DFT results

Compound, System, Theory, Hf mean bond length (domain interior) [Å], Average hafnium bond length at the domain wall [Å], Average bond distance around Hf in the transition state of domain-wall migration [Å]
90° (011) domain wall with head-to-tail polarization in ferroelectric Pca2_1 HfO₂, "a twin that exchanges b and c, by the operation (-a,c,b)", r2SCAN+rVV10, 2.143, 2.160, 2.171